Relaxed structures from a DFT study of a C dangling bond (backed by three Si, a C adatom over a second-layer C) near the interface of SiO2 on the polar faces of 4H-SiC (model 2)

They can include metastable forms and reference structures, such as a clean host or a free molecule. Learned potentials proposed many of the starting structures, and made any amorphous part.

A reaction's end (C91H9O62Si119, net moment 1 μB), relaxed in r2SCAN:
281
Lattice="11.0972 0 0 -0.4268 11.089 0 -0.5752 0.4311 25.8088" pbc="T T T"
C 1.585 0.622 0.67
C 9.678 1.32 0.653
C 3.685 2.87 0.693
C 8.817 4.262 0.726
C 5.817 5.071 0.7
C 2.788 5.8 0.718
C 4.958 7.996 0.748
C 7.068 10.177 0.671
C 4.117 10.985 0.689
C 6.682 2.064 0.763
C 0.7 3.563 0.803
C -0.189 6.509 0.766
C 7.953 7.255 0.763
C 1.956 8.739 0.768
C 10.095 9.477 0.768
Si 6.25 0.354 1.349
Si 3.261 1.137 1.332
Si 0.28 1.825 1.337
Si 8.391 2.544 1.338
Si 5.397 3.313 1.313
Si 7.545 5.526 1.336
Si 4.506 6.289 1.338
Si 3.677 9.229 1.303
Si 0.704 9.991 1.332
Si 8.803 10.699 1.289
Si 2.4 4.074 1.375
Si 10.505 4.782 1.397
Si 1.522 7.025 1.375
Si 9.649 7.757 1.367
Si 6.658 8.462 1.36
C 6.243 0.352 3.237
C 3.26 1.113 3.227
C 0.267 1.83 3.233
C 8.385 2.565 3.233
C 5.394 3.327 3.216
C 7.524 5.525 3.235
C 4.524 6.274 3.234
C 6.666 8.486 3.248
C 3.679 9.248 3.214
C 0.693 9.988 3.231
C 8.785 10.707 3.203
C 2.402 4.061 3.257
C 10.507 4.792 3.273
C 1.54 7.019 3.258
C 9.654 7.753 3.255
Si 1.55 0.611 3.866
Si 9.656 1.335 3.855
Si 6.671 2.086 3.852
Si 3.688 2.834 3.867
Si 0.693 3.558 3.879
Si 8.798 4.29 3.872
Si 5.812 5.044 3.857
Si 2.822 5.786 3.877
Si -0.164 6.524 3.883
Si 7.948 7.254 3.868
Si 4.952 8.004 3.853
Si 1.97 8.754 3.857
Si 10.08 9.486 3.851
Si 7.092 10.212 3.859
Si 4.106 10.962 3.857
C 9.659 1.344 5.745
C 6.663 2.091 5.743
C 5.809 5.039 5.747
C 4.949 7.999 5.74
C 1.968 8.748 5.746
C 10.083 9.486 5.741
C 7.094 10.222 5.743
C 4.101 10.964 5.746
C 1.547 0.614 5.757
C 3.682 2.828 5.759
C 0.692 3.561 5.767
C 8.797 4.293 5.758
C 2.821 5.779 5.759
C -0.159 6.521 5.763
C 7.948 7.252 5.751
Si 10.935 0.117 6.387
Si 7.949 0.866 6.369
Si 4.961 1.596 6.39
Si 1.975 2.334 6.399
Si 10.081 3.067 6.394
Si 7.088 3.812 6.392
Si 4.104 4.554 6.396
Si 1.118 5.288 6.401
Si 9.234 6.017 6.38
Si 6.234 6.763 6.37
Si 3.237 7.507 6.373
Si 0.262 8.25 6.384
Si 8.377 8.986 6.364
Si 5.379 9.727 6.364
Si 2.397 10.469 6.388
C 8.376 8.986 8.247
C 7.95 0.879 8.255
C 4.961 1.598 8.292
C 1.973 2.336 8.298
C 10.083 3.07 8.295
C 7.087 3.817 8.295
C 4.1 4.555 8.297
C 1.119 5.287 8.302
C 9.244 6.009 8.264
C 6.233 6.76 8.258
C 3.225 7.501 8.256
C 0.259 8.247 8.282
C 5.377 9.724 8.25
C 2.393 10.469 8.286
C -0.594 11.206 8.287
Si 7.964 7.242 8.839
Si 4.928 7.986 8.847
Si 7.095 10.241 8.833
Si 1.538 0.612 8.919
Si 9.652 1.35 8.918
Si 6.67 2.092 8.922
Si 3.681 2.83 8.927
Si 0.691 3.565 8.932
Si 8.8 4.298 8.922
Si 5.804 5.048 8.924
Si 2.82 5.788 8.932
Si -0.16 6.521 8.921
Si 1.966 8.74 8.906
Si 10.074 9.476 8.902
Si 4.107 10.955 8.902
C 7.97 7.233 10.69
C 4.918 7.974 10.703
C 7.098 10.247 10.683
C 1.532 0.615 10.813
C 9.65 1.347 10.82
C 6.675 2.088 10.828
C 3.681 2.831 10.821
C 0.688 3.571 10.828
C 8.794 4.3 10.821
C 5.8 5.044 10.83
C 2.817 5.793 10.842
C -0.16 6.526 10.824
C 1.971 8.744 10.796
C 10.072 9.471 10.795
C 4.111 10.951 10.793
Si 6.661 8.487 11.131
Si 6.257 0.344 11.414
Si 3.252 1.097 11.425
Si 7.514 5.556 11.42
Si 9.631 7.743 11.421
Si 3.693 9.214 11.41
Si 0.689 9.969 11.427
Si 8.778 10.697 11.406
Si 0.252 1.853 11.469
Si 8.382 2.575 11.486
Si 5.39 3.309 11.476
Si 2.397 4.063 11.473
Si 10.498 4.801 11.457
Si 4.525 6.286 11.471
Si 1.545 7.042 11.478
C 6.655 8.476 12.871
C 6.279 0.314 13.33
C 3.261 1.084 13.309
C 7.498 5.585 13.317
C 3.732 9.207 13.317
C 0.688 9.969 13.316
C 8.759 10.664 13.305
C 0.237 1.865 13.393
C 8.394 2.574 13.429
C 5.399 3.287 13.4
C 2.402 4.066 13.377
C 10.484 4.814 13.35
C 1.54 7.08 13.399
C 9.601 7.743 13.355
C 4.532 6.295 13.455
Si 7.043 9.998 13.838
Si 1.534 0.614 13.915
Si 7.788 7.403 13.851
Si 5.162 8.057 13.876
Si 10.067 9.457 13.881
Si 4.14 10.939 13.866
Si 9.647 1.263 14.015
Si 6.695 2.022 14.004
Si 3.67 2.794 13.968
Si 0.672 3.607 14.006
Si 8.769 4.361 13.976
Si 5.828 5.04 13.967
Si 2.788 5.81 14.04
Si -0.19 6.544 13.965
Si 2.019 8.829 14.012
C 6.675 8.493 15.104
H 1.499 0.613 15.38
O 10 9.437 15.512
O 4.188 10.862 15.494
O 9.741 0.912 15.643
O 6.782 1.88 15.634
O 3.62 2.675 15.595
O 8.598 4.516 15.615
O 5.997 5.059 15.6
O -0.066 6.418 15.602
O 2.154 9.227 15.644
O 0.683 3.876 15.651
O 2.494 5.764 15.682
Si 1.002 5.373 16.271
Si 7.302 4.84 16.547
Si 3.085 10.263 16.521
Si 9.646 10.638 16.511
H 6.288 9.961 16.939
Si 3.594 2.032 17.071
O 2.889 0.552 17.159
Si 6.616 2.118 17.227
H 5.838 10.482 17.207
O 7.544 6.094 17.51
O 8.418 10.227 17.491
O -0.184 10.818 17.491
O 5.091 1.836 17.64
O 6.989 3.642 17.56
O 3.822 9.49 17.713
O 0.839 5.498 17.868
O 2.838 3.112 18.019
O 7.608 1.295 18.171
O 5.791 7.763 18.393
Si 4.467 8.558 18.841
Si 7.981 11.136 18.769
O 0.809 1.831 18.864
Si 6.89 6.682 18.86
Si 0.226 0.375 18.967
O 3.335 7.461 19.114
Si 1.968 2.804 19.352
O 9.791 0.476 19.491
Si 0.546 5.423 19.464
O 8.087 7.473 19.582
O 6.288 5.544 19.885
O 10.107 5.787 19.859
O -0.503 8.373 19.919
O 7.088 10.434 19.905
O 1.096 4.004 19.968
O 0.719 10.643 20.02
O 4.785 9.336 20.234
Si 9.495 7.235 20.299
O 5.312 0.802 20.36
O 2.951 2.152 20.448
O 3.746 5.183 20.379
O 1.408 6.444 20.372
Si 2.995 6.609 20.42
Si 5.71 10.562 20.739
Si 5.237 4.839 20.91
Si 0.206 9.433 20.934
Si 4.383 1.869 21.127
O 5.283 3.229 21.088
O 3.499 7.378 21.745
O 1.399 8.847 21.831
O 9.18 7.457 21.881
O 10.15 9.903 21.978
O 6.034 10.607 22.333
O 5.411 5.435 22.415
O 4.016 1.21 22.569
Si 2.703 8.418 22.67
Si 9.356 8.777 22.813
O 3.549 9.723 23.097
O 8.014 9.406 23.413
Si 6.996 10.643 23.632
Si 3.105 11.186 23.627
O 8.137 1.005 23.767
Si 5.511 4.705 23.846
O 1.487 11.068 23.858
O 4.578 3.378 24.032
O 7.019 4.177 23.973
O -0.425 1.141 24.083
O 1.889 2.502 24.124
O 2.703 4.944 24.059
O 2.43 7.644 24.06
O 10.236 8.306 24.088
O 9.369 3.376 24.206
O 0.444 6.018 24.234
O 8.954 6.014 24.208
Si 1.091 1.161 24.618
Si 9.281 1.802 24.594
Si 3.069 3.473 24.652
Si 8.391 4.58 24.694
Si 1.986 6.229 24.692
Si 10.252 6.83 24.746
O 6.236 10.38 25.041
O 4.149 0.556 25.056
O 5.227 5.774 25.052
H 6.102 2.438 25.479
H 0.123 4.016 25.518
H 7.357 7.71 25.475
H 4.418 8.416 25.462
H 1.346 9.156 25.483
H 9.545 9.863 25.486

A reaction's end (C91H9O62Si119, net moment 1 μB), relaxed in r2SCAN:
281
Lattice="11.0972 0 0 -0.4268 11.089 0 -0.5752 0.4311 25.8088" pbc="T T T"
C 1.581 0.63 0.68
C 9.675 1.33 0.661
C 3.681 2.878 0.702
C 8.812 4.272 0.73
C 5.813 5.08 0.708
C 2.786 5.811 0.72
C 7.067 10.186 0.683
C 4.115 10.994 0.693
C 6.68 2.074 0.77
C 0.697 3.573 0.808
C -0.192 6.52 0.772
C 7.95 7.266 0.77
C 4.957 8.006 0.756
C 1.954 8.748 0.774
C 10.093 9.486 0.776
Si 3.259 1.145 1.34
Si 0.278 1.836 1.345
Si 8.389 2.555 1.345
Si 5.394 3.322 1.321
Si 7.542 5.537 1.343
Si 4.503 6.3 1.345
Si 3.675 9.238 1.311
Si 0.702 9.999 1.342
Si 8.802 10.709 1.299
Si 6.248 0.364 1.356
Si 2.398 4.085 1.381
Si 10.502 4.792 1.401
Si 1.52 7.035 1.381
Si 9.646 7.767 1.375
Si 6.656 8.472 1.371
C 6.242 0.362 3.244
C 3.26 1.123 3.234
C 0.267 1.841 3.24
C 8.384 2.577 3.24
C 5.393 3.338 3.223
C 7.522 5.538 3.24
C 4.522 6.286 3.241
C 3.679 9.258 3.221
C 0.693 9.997 3.24
C 8.784 10.717 3.212
C 2.402 4.074 3.263
C 10.506 4.803 3.277
C 1.538 7.029 3.265
C 9.652 7.764 3.263
C 6.665 8.496 3.258
Si 1.55 0.622 3.873
Si 9.656 1.346 3.862
Si 6.67 2.097 3.858
Si 3.688 2.845 3.872
Si 0.693 3.57 3.884
Si 8.797 4.304 3.878
Si 5.81 5.057 3.864
Si 2.821 5.799 3.886
Si -0.166 6.535 3.891
Si 7.946 7.266 3.877
Si 4.951 8.015 3.864
Si 1.971 8.763 3.866
Si 10.08 9.495 3.86
Si 7.092 10.222 3.868
Si 4.106 10.972 3.865
C 9.66 1.356 5.75
C 6.664 2.103 5.747
C 1.548 0.624 5.762
C 3.682 2.84 5.762
C 0.694 3.575 5.77
C 8.798 4.311 5.762
C 5.808 5.054 5.753
C 2.822 5.795 5.769
C -0.161 6.533 5.772
C 7.947 7.266 5.76
C 4.951 8.011 5.751
C 1.972 8.758 5.756
C 10.084 9.496 5.75
C 7.095 10.232 5.752
C 4.103 10.974 5.753
Si 10.936 0.127 6.393
Si 7.949 0.875 6.375
Si 4.961 1.608 6.393
Si 1.975 2.345 6.402
Si 10.082 3.082 6.394
Si 7.09 3.827 6.391
Si 4.103 4.566 6.4
Si 1.117 5.302 6.408
Si 9.231 6.035 6.395
Si 6.235 6.778 6.383
Si 3.244 7.521 6.391
Si 0.265 8.261 6.393
Si 8.378 8.997 6.377
Si 5.382 9.737 6.377
Si 2.397 10.48 6.395
C 7.952 0.888 8.26
C 4.962 1.609 8.291
C 1.972 2.346 8.299
C 10.085 3.088 8.287
C 7.091 3.833 8.287
C 4.099 4.566 8.297
C 1.118 5.303 8.306
C 9.239 6.034 8.284
C 6.236 6.776 8.273
C 3.24 7.517 8.28
C 0.268 8.259 8.29
C 8.379 8.998 8.262
C 5.382 9.735 8.265
C 2.394 10.48 8.291
C -0.592 11.216 8.291
Si 1.538 0.622 8.924
Si 9.656 1.37 8.909
Si 6.674 2.111 8.909
Si 3.68 2.84 8.925
Si 0.692 3.579 8.931
Si 8.802 4.314 8.918
Si 5.805 5.058 8.92
Si 2.821 5.8 8.936
Si -0.159 6.538 8.933
Si 7.956 7.266 8.877
Si 4.947 8.002 8.886
Si 1.974 8.753 8.921
Si 10.082 9.484 8.91
Si 7.099 10.248 8.852
Si 4.106 10.964 8.904
C 7.953 7.263 10.742
C 7.105 10.263 10.704
C 1.533 0.623 10.819
C 9.66 1.375 10.8
C 6.679 2.116 10.8
C 3.677 2.838 10.816
C 0.691 3.584 10.824
C 8.8 4.317 10.811
C 5.798 5.051 10.815
C 2.816 5.804 10.838
C -0.158 6.543 10.836
C 4.95 7.99 10.76
C 1.983 8.756 10.813
C 10.084 9.476 10.801
C 4.11 10.958 10.79
Si 6.675 8.53 11.267
Si 6.254 0.384 11.378
Si 3.252 1.101 11.425
Si 7.509 5.556 11.413
Si 9.626 7.75 11.45
Si 3.706 9.22 11.438
Si 0.697 9.975 11.444
Si 8.806 10.73 11.379
Si 0.258 1.868 11.467
Si 8.386 2.594 11.47
Si 5.386 3.321 11.458
Si 2.397 4.073 11.467
Si 10.502 4.816 11.456
Si 4.525 6.281 11.471
Si 1.55 7.054 11.489
C 6.686 8.577 13.056
C 6.268 0.392 13.25
C 8.817 10.724 13.242
C 3.262 1.077 13.308
C 10.492 4.827 13.346
C 7.487 5.559 13.286
C 0.692 9.967 13.342
C 0.25 1.882 13.395
C 8.398 2.592 13.416
C 5.383 3.295 13.374
C 2.398 4.069 13.366
C 4.525 6.261 13.419
C 1.55 7.089 13.412
C 9.583 7.736 13.392
C 3.755 9.201 13.352
Si 7.102 10.224 13.805
Si 1.536 0.62 13.927
Si 3.662 2.794 13.95
Si 7.752 7.329 13.915
Si 5.157 7.976 13.93
Si 10.053 9.465 13.872
Si 4.172 10.95 13.85
Si 9.662 1.292 13.999
Si 6.682 2.061 13.969
Si 0.676 3.617 14.001
Si 8.776 4.372 13.955
Si 5.825 5.018 13.965
Si 2.79 5.803 14.031
Si -0.182 6.553 13.978
Si 2.041 8.838 14.039
C 6.451 7.658 15.305
H 7.079 10.159 15.278
H 1.504 0.625 15.393
O 9.934 9.439 15.5
O 4.284 10.889 15.481
O 9.7 0.921 15.63
O 6.738 1.891 15.596
O 3.58 2.675 15.574
O 0.686 3.877 15.647
O 8.633 4.558 15.594
O 6.009 4.918 15.603
O -0.047 6.422 15.615
O 2.509 5.754 15.679
O 2.235 9.238 15.675
Si 1.016 5.367 16.273
H 6.498 7.843 16.365
Si 7.334 4.79 16.546
Si 3.201 10.273 16.517
Si 9.569 10.637 16.495
Si 3.567 2.051 17.054
O 2.948 0.529 17.163
Si 6.592 2.1 17.192
O 7.519 6.034 17.541
O 8.341 10.172 17.468
O -0.259 10.824 17.474
O 5.061 1.963 17.636
O 7.137 3.564 17.556
O 4.07 9.537 17.658
O 0.848 5.48 17.873
O 2.758 3.1 17.986
O 7.45 1.141 18.128
O 5.785 7.685 18.501
Si 7.915 11.071 18.755
Si 0.156 0.379 18.948
O 0.733 1.84 18.863
Si 6.911 6.609 18.915
Si 4.494 8.575 18.864
O 3.264 7.573 19.09
Si 1.926 2.778 19.336
O 9.715 0.477 19.453
Si 0.556 5.407 19.469
O 8.107 7.436 19.589
O 6.356 5.464 19.943
O 10.12 5.765 19.878
O -0.502 8.358 19.923
O 7.072 10.372 19.932
O 1.109 3.995 19.99
O 0.66 10.655 19.997
O 3.787 5.258 20.29
Si 9.511 7.213 20.315
O 4.76 9.344 20.268
O 5.323 0.808 20.372
O 2.929 2.096 20.396
O 1.412 6.442 20.363
Si 2.992 6.658 20.38
Si 5.7 10.561 20.766
Si 5.218 4.837 20.919
Si 0.192 9.439 20.925
Si 4.349 1.852 21.117
O 5.209 3.232 21.102
O 3.492 7.394 21.724
O 1.402 8.874 21.814
O 9.187 7.449 21.893
O 10.137 9.902 21.973
O 5.357 5.435 22.424
O 6.022 10.618 22.357
O 3.976 1.206 22.56
Si 2.696 8.426 22.66
Si 9.351 8.777 22.817
O 3.541 9.725 23.104
O 8.007 9.405 23.412
Si 6.996 10.646 23.647
Si 3.09 11.186 23.634
O 8.136 1.008 23.777
Si 5.494 4.711 23.855
O 1.474 11.064 23.874
O 4.574 3.375 24.046
O 7.01 4.203 23.965
O 2.421 7.642 24.043
O -0.43 1.153 24.091
O 1.887 2.5 24.132
O 2.695 4.943 24.065
O 10.235 8.315 24.093
O 9.354 3.385 24.209
O 0.437 6.022 24.241
O 8.949 6.026 24.216
Si 1.084 1.165 24.63
Si 9.277 1.812 24.604
Si 3.064 3.474 24.663
Si 8.381 4.593 24.698
Si 1.981 6.232 24.693
Si 10.248 6.84 24.754
O 4.144 0.561 25.058
O 5.212 5.78 25.06
O 6.238 10.382 25.054
H 6.1 2.448 25.486
H 0.12 4.025 25.523
H 7.354 7.724 25.482
H 4.418 8.426 25.47
H 1.345 9.165 25.49
H 9.544 9.874 25.493

A reaction's end (C91H9O62Si119, net moment 1 μB), relaxed in HSE06:
281
Lattice="11.0972 0 0 -0.4268 11.089 0 -0.5752 0.4311 25.8088" pbc="T T T"
C 1.584 0.625 0.688
C 9.676 1.32 0.667
C 3.684 2.874 0.713
C 8.815 4.262 0.744
C 5.816 5.074 0.707
C 2.787 5.805 0.735
C 7.069 10.176 0.668
C 4.116 10.985 0.692
C 6.68 2.067 0.779
C 0.698 3.566 0.818
C -0.191 6.511 0.784
C 7.953 7.255 0.781
C 4.957 7.999 0.767
C 1.955 8.741 0.786
C 10.096 9.477 0.785
Si 3.263 1.138 1.345
Si 5.397 3.318 1.329
Si 3.676 9.232 1.322
Si 0.703 9.994 1.349
Si 8.801 10.698 1.302
Si 6.25 0.353 1.357
Si 0.278 1.827 1.351
Si 8.391 2.544 1.353
Si 2.398 4.077 1.39
Si 10.503 4.783 1.412
Si 7.543 5.526 1.353
Si 4.507 6.291 1.355
Si 1.52 7.028 1.392
Si 9.648 7.759 1.385
Si 6.658 8.465 1.373
C 6.243 0.352 3.244
C 3.26 1.115 3.237
C 0.267 1.832 3.244
C 8.385 2.565 3.244
C 5.393 3.329 3.228
C 7.523 5.526 3.247
C 4.523 6.275 3.247
C 3.679 9.25 3.227
C 0.693 9.99 3.243
C 8.784 10.708 3.212
C 2.401 4.063 3.269
C 10.506 4.793 3.285
C 1.539 7.021 3.272
C 9.654 7.755 3.269
C 6.666 8.488 3.259
Si 1.55 0.614 3.874
Si 9.656 1.335 3.863
Si 6.67 2.086 3.858
Si 3.688 2.836 3.875
Si 0.692 3.559 3.888
Si 8.797 4.291 3.881
Si 5.811 5.046 3.868
Si 2.822 5.787 3.886
Si -0.165 6.525 3.892
Si 7.947 7.255 3.876
Si 4.952 8.006 3.861
Si 1.97 8.756 3.866
Si 10.08 9.487 3.859
Si 7.092 10.213 3.867
Si 4.106 10.964 3.865
C 9.659 1.345 5.749
C 6.662 2.092 5.747
C 4.949 8 5.746
C 10.083 9.487 5.746
C 7.094 10.223 5.748
C 1.547 0.615 5.762
C 3.682 2.829 5.764
C 0.692 3.562 5.773
C 8.796 4.294 5.763
C 5.808 5.04 5.753
C 2.821 5.78 5.765
C -0.159 6.522 5.769
C 7.947 7.253 5.756
C 1.968 8.75 5.752
C 4.101 10.966 5.751
Si 10.935 0.118 6.39
Si 7.949 0.868 6.37
Si 4.961 1.598 6.392
Si 1.975 2.336 6.402
Si 10.081 3.068 6.397
Si 7.088 3.813 6.395
Si 4.103 4.555 6.399
Si 1.118 5.289 6.405
Si 9.234 6.017 6.382
Si 6.233 6.764 6.372
Si 3.236 7.508 6.375
Si 0.261 8.251 6.386
Si 8.377 8.988 6.365
Si 5.379 9.728 6.366
Si 2.396 10.47 6.391
C 8.376 8.987 8.245
C 5.377 9.725 8.248
C 7.95 0.882 8.252
C 4.962 1.599 8.29
C 1.973 2.337 8.298
C 10.083 3.071 8.294
C 7.087 3.818 8.294
C 4.1 4.556 8.296
C 1.119 5.288 8.302
C 9.245 6.008 8.261
C 6.233 6.761 8.256
C 3.223 7.501 8.253
C 0.259 8.248 8.281
C 2.393 10.47 8.285
C -0.594 11.207 8.286
Si 7.966 7.241 8.831
Si 4.927 7.986 8.838
Si 7.096 10.244 8.825
Si 1.538 0.613 8.916
Si 9.652 1.351 8.915
Si 6.67 2.094 8.918
Si 3.681 2.831 8.923
Si 0.691 3.566 8.928
Si 8.8 4.299 8.918
Si 5.804 5.048 8.92
Si 2.82 5.788 8.928
Si -0.16 6.522 8.917
Si 1.965 8.741 8.901
Si 10.074 9.477 8.898
Si 4.107 10.956 8.897
C 7.973 7.233 10.678
C 4.916 7.974 10.691
C 7.099 10.25 10.671
C 1.532 0.616 10.806
C 9.65 1.348 10.813
C 6.675 2.089 10.82
C 3.681 2.832 10.814
C 0.688 3.572 10.822
C 8.794 4.301 10.814
C 5.799 5.045 10.823
C 2.817 5.793 10.834
C -0.16 6.527 10.817
C 1.971 8.745 10.788
C 10.073 9.472 10.788
C 4.112 10.952 10.784
Si 6.661 8.487 11.108
Si 6.258 0.344 11.401
Si 3.253 1.097 11.414
Si 10.497 4.803 11.447
Si 7.513 5.558 11.408
Si 9.631 7.745 11.413
Si 3.694 9.214 11.397
Si 0.689 9.969 11.418
Si 8.778 10.698 11.396
Si 0.252 1.854 11.461
Si 8.383 2.576 11.477
Si 5.39 3.309 11.467
Si 2.397 4.064 11.464
Si 4.525 6.287 11.462
Si 1.545 7.043 11.467
C 6.656 8.476 12.844
C 6.282 0.313 13.312
C 3.262 1.083 13.294
C 10.482 4.816 13.337
C 7.497 5.589 13.3
C 9.6 7.745 13.343
C 3.735 9.204 13.298
C 0.688 9.968 13.304
C 8.758 10.665 13.292
C 0.238 1.866 13.38
C 8.396 2.576 13.415
C 5.399 3.287 13.388
C 2.403 4.066 13.365
C 4.531 6.297 13.438
C 1.54 7.081 13.384
Si 7.786 7.406 13.825
Si 5.166 8.057 13.848
Si 7.042 9.995 13.811
Si 4.142 10.935 13.844
Si 1.535 0.613 13.898
Si 5.828 5.043 13.948
Si -0.189 6.545 13.947
Si 10.066 9.46 13.869
Si 9.648 1.263 13.998
Si 6.697 2.022 13.983
Si 3.669 2.792 13.955
Si 0.672 3.61 13.99
Si 8.765 4.365 13.96
Si 2.786 5.811 14.023
Si 2.023 8.828 13.993
C 6.676 8.492 15.067
H 1.505 0.608 15.363
O 9.997 9.447 15.5
O 4.198 10.851 15.469
O 9.745 0.914 15.623
O 6.786 1.879 15.609
O 3.614 2.665 15.58
O 0.68 3.883 15.631
O 8.588 4.526 15.597
O 5.995 5.07 15.577
O -0.065 6.42 15.582
O 2.168 9.218 15.622
O 2.489 5.766 15.662
Si 0.999 5.376 16.25
Si 7.292 4.843 16.529
Si 3.103 10.248 16.498
Si 9.645 10.648 16.498
H 6.322 9.931 16.9
O 2.9 0.531 17.132
Si 3.598 2.011 17.05
H 5.855 10.455 17.137
Si 6.615 2.115 17.199
O 6.974 3.64 17.53
O 7.524 6.083 17.509
O 8.42 10.241 17.481
O -0.192 10.832 17.485
O 5.096 1.817 17.609
O 3.849 9.478 17.684
O 0.834 5.496 17.846
O 2.849 3.077 18.014
O 7.608 1.303 18.146
O 5.796 7.751 18.422
Si 4.477 8.567 18.838
Si 7.978 11.151 18.755
O 0.819 1.817 18.884
Si 6.892 6.663 18.869
Si 0.216 0.371 18.966
O 3.336 7.484 19.117
Si 1.982 2.789 19.349
Si 0.558 5.416 19.444
O 9.783 0.492 19.481
O 8.099 7.442 19.582
O 1.118 4.003 19.943
O 6.303 5.531 19.904
O 10.122 5.767 19.859
O -0.506 8.347 19.93
O 7.086 10.459 19.896
O 0.69 10.623 20.019
O 4.789 9.364 20.218
O 1.417 6.439 20.348
Si 9.501 7.206 20.305
O 5.321 0.824 20.385
O 3.764 5.208 20.381
Si 2.999 6.624 20.415
O 2.958 2.155 20.457
Si 5.716 10.579 20.74
Si 5.241 4.848 20.929
Si 0.188 9.417 20.94
O 5.272 3.242 21.118
Si 4.382 1.879 21.151
O 3.485 7.395 21.742
O 1.381 8.845 21.844
O 9.177 7.429 21.885
O 10.127 9.878 21.978
O 6.043 10.607 22.334
O 5.407 5.444 22.435
O 4.011 1.217 22.587
Si 2.688 8.423 22.676
Si 9.338 8.751 22.813
O 3.527 9.731 23.099
O 7.995 9.38 23.407
Si 7.001 10.632 23.636
Si 3.096 11.192 23.64
O 8.155 0.984 23.776
Si 5.507 4.714 23.865
O 1.482 11.081 23.875
O 7.013 4.189 23.991
O -0.419 1.159 24.1
O 1.894 2.508 24.148
O 4.575 3.39 24.056
O 2.699 4.95 24.083
O 2.428 7.644 24.064
O 10.213 8.296 24.096
O 9.352 3.37 24.219
O 8.956 6.005 24.229
O 0.443 6.025 24.256
Si 1.092 1.173 24.638
Si 9.281 1.799 24.608
Si 3.068 3.483 24.676
Si 8.386 4.577 24.713
Si 1.983 6.236 24.709
Si 10.247 6.828 24.764
O 4.143 0.534 25.074
O 5.224 5.771 25.078
O 6.255 10.381 25.054
H 6.099 2.449 25.496
H 0.119 4.021 25.533
H 7.36 7.71 25.495
H 4.414 8.417 25.482
H 1.348 9.157 25.502
H 9.549 9.856 25.504
